With r2SCAN, we obtain for BaZn₂P₂ [Pnma] a nearest neighbours (Zn–P) of 2.42 Å and a nearest neighbours (Ba–P) of 3.19 Å.

Calculations on LaNi3PdGa [P2/m] with r2SCAN yield a volume of 15 Å³/atom.

Calculations on Tl₂BaFe₃F₁₂ [C2/m] with r2SCAN+U yield a mean Bader basin volume (Tl) of 32.4 Å³, a mean Bader basin volume (Ba) of 22.3 Å³, a mean Bader basin volume (Fe) of 8.1 Å³ and a mean Bader basin volume (F) of 14.9 Å³.

Calculations on huntite-type YAl₃(BO₃)₄ with r2SCAN yield a distance to the next valence band of 0.02 eV.

Calculations on RbV₅S₈ [Cm] with r2SCAN yield a theoretical least direct gap of 0.35 eV.

With r2SCAN, we obtain for PbMgCd₂F₈ [P2/m] an electron mass (at 3° from the normal to the bc plane) of 0.80 m_e, an electron mass (along b) of 1.0 m_e and an electron mass (at 3° from c) of 1.1 m_e.

Calculations on C2H6F3NOSi [P21/c] with r2SCAN+rVV10 yield a hole mass (at 16° from c) of 15 m_e and a hole mass (along b) of 33 m_e.

Calculations on TiFe₃Co₄ [Pmmm] with r2SCAN yield a nearest neighbours (Fe–Co) of 2.45 Å and a nearest neighbours (Ti–Co) of 2.49 Å.

Calculations on TiAgIn [Cmcm] with r2SCAN yield a states at the Fermi level per eV per atom of its element (Ti 3d) of 0.75, a states at the Fermi level per eV per atom of its element (Ag 4d) of 0.034, a states at the Fermi level per eV per atom of its element (In 5s) of 0.016 and a states at the Fermi level per eV per atom of its element (In 5p) of 0.15.

Calculations on Ce₃Co₁₁B₄ [P6/mmm] with r2SCAN yield a mean Bader basin volume (Ce) of 17.5 Å³, a mean Bader basin volume (Co) of 11.8 Å³ and a mean Bader basin volume (B) of 8.0 Å³.

Calculations on SrNi₃Zn₆ [R3m] with r2SCAN yield a width of hyperbolic range of 0.00 eV and a mean interband ε2 from 800 to 2500 nm of 51.

Calculations on RbLi2BiI6 [R-3] with r2SCAN+rVV10 yield an electron density of states mass of 3.9 m_e, an effective density of conduction states at 300 K of 1.9e+20 per cm³, a distance to the next conduction band of 0.02 eV, a hole mass of 2.4 m_e, a hole density of states mass of 8.2 m_e and an effective density of valence states at 300 K of 5.9e+20 per cm³.

Calculations on Gd₂CI [P6₃/mmc] with r2SCAN yield a states at Fermi level with spin-orbit coupling of 0.26 per eV per atom.

With r2SCAN, we obtain for Ni₁₅AlSi₄ [P4/mmm] a theoretical band gap of 0.0 eV.

With r2SCAN+rVV10, we obtain for Rb₄LaCe₃S₈ [R-3m] an energy above hull of 0.0 meV/atom, a cohesive energy of 4.97 eV/atom and a density of 4.03 g/cm³.

With r2SCAN, we obtain for Ti₂CrCo [P4/mmm] a log moment slope with log volume of 2.27 and a hydrostatic bulk modulus of 143 GPa.